Formula & Symmetry & Case & Method & Remark & Result & experimental value \\
\hline
Hf₂Zr₂C₂SeS & P6̄m2 & (1+1) SL & DFT (r2SCAN) & - & electronic density of states near the Fermi level (within about 0.4 eV) 0.214 states/eV per atom & - \\
CrB-type vanadium monoboride & - & - & r2SCAN-L & - & electronic density of states near the Fermi level (within about 0.4 eV) 0.327 states/eV per atom & - \\
LaCuHgAu & Amm2 & (1+1) SL & PET-MAD-S 1.6 (machine-learned potential) & - & arithmetic mean of the Voigt and Reuss shear moduli 13.95 GPa; E_VRH 39.36 GPa; highest Gamma-point phonon wavenumber of the calculated cell 143.8 cm⁻¹; νH 0.411; polycrystalline longitudinal elastic wave velocity vl 2.878 km/s; transverse sound velocity vt of the polycrystalline aggregate 1.121 km/s & - \\
Ti₂Cr & I4/mmm & - & TPSS & - & E_f 0.06 eV atom⁻¹ & - \\
KNaCu₂Se₂ & P3̄m1 & - & DFT (r2SCAN) & - & cell volume per atom 22.0 Å^3/atom & - \\
MnFeIr₄Co₂ & Pmmm & (1+1) SL & DFT (PBEsol) & - & magnetic moment per atom 0.60 μB per atom & - \\
Ni₂ZnHgGa₂ & Pmmm & (1+1) SL & DFT (PBEsol) & - & cell volume per atom 15.8 Å^3/atom & - \\
Cd₂OTe & I4̄2d & - & DFT (r2SCAN) & - & unit-cell edge length a 5.809 Å; length of lattice vector c 11.37 Å; ρ_calc 6.378 g/cm^3; mean nearest-neighbor separation 2.382 Å; mean nearest-neighbour (NN) distance of cadmium for a coordination number of 2 2.229 Å & - \\
galena (PbS) & Fm-3m & - & DFT-LDA & - & polycrystalline longitudinal elastic wave velocity vl 3.740 km/s; transverse sound velocity vt of the polycrystalline aggregate 2.091 km/s; Debye temperature (elastic) 237.3 K & longitudinal speed of sound 3460 m/s (NaCl type), transverse speed of sound 1910 m/s (NaCl type), Debye temperature 220 K (calorimetric, average over 20-260 K) \\
Mn₂SSe₂ & - & sheet, parallel-stacked bilayer, Se on top of Se & hybrid DFT (HSE06) & - & calculated energy band gap 0.00 eV & - \\
V5Pt & Cmmm & - & DFT (r2SCAN) & - & E_f -0.32 eV atom⁻¹ & - \\
V₄W₂MnFe & Pmm2 & - & DFT (PBEsol) & - & electronic density of states near the Fermi level (within about 0.4 eV) 0.746 states/eV per atom; spin polarisation near the Fermi level 4.98 %; largest on-site spin moment 0.232 Bohr magnetons & - \\
PbZnSeTe & - & sheet & HSE06+D3 & - & unit-cell edge length a 4.264 Å; mean nearest-neighbor separation 2.684 Å; vertical distance between the top and bottom atoms 4.992 Å & - \\
Hf2AuAl & I4/mmm & - & rVV10 & - & electronic density of states near the Fermi level (within about 0.4 eV) 0.831 states/eV per atom & - \\
Pb₃SnS₄ & Pmm2 & - & WC & - & cell volume per atom 25.7 Å^3/atom & - \\
TaRuCoAl & F4̄3m & - & LDA+SOC & - & magnetic moment per atom 0.17 μB per atom & - \\
Pd₃Pt₃Cu₄ & P2/m & (1+1) SL & hybrid DFT (HSE06) & - & calculated energy band gap 0.00 eV & - \\
GeSe₂ (germanium diselenide) & P2₁/c & - & r2SCAN-L & doubtful: it includes the strain energy of another functional's geometry & E_f -0.27 eV atom⁻¹ & GeSe2 (phase not stated): formation enthalpy -0.322 eV/atom (single crystal, 298.15 K, mean of two discrepant calorimetric methods, uncertainty 12 kJ/mol, fluorine combustion) \\
Ag₂CuNiIn₄ & P6̄m2 & (1+1) SL & optB86b-vdW & - & electronic density of states near the Fermi level (within about 0.4 eV) 0.423 states/eV per atom & - \\
BaCo₃Pb₂ & P6/mmm & - & DFT (r2SCAN) & doubtful & magnetic moment per atom 0.53 μB per atom & - \\
CoNiSn & Cmcm & - & DFT (PBEsol) & - & calculated energy band gap 0.00 eV & - \\
HfZrB₄ & P6/mmm & (1+1) SL & hybrid DFT (HSE06) & - & elastic stiffness constant C33 475.4 GPa; elastic stiffness constant C44 276.0 GPa; νH 0.124; polycrystalline longitudinal elastic wave velocity vl 8.333 km/s; transverse sound velocity vt of the polycrystalline aggregate 5.461 km/s; Debye temperature (elastic) 826.5 K & - \\
CaPbCu4O6 & P21/m & 2 + 2 superlattice & SevenNet-l3i5 (machine-learned potential) & - & E_f -1.02 eV atom⁻¹ & - \\
Ga₂AlInO₄ & R3̄m & (2+2) SL & DFT (PBEsol) & - & electronic density of states near the Fermi level (within about 0.4 eV) 0.077 states/eV per atom & - \\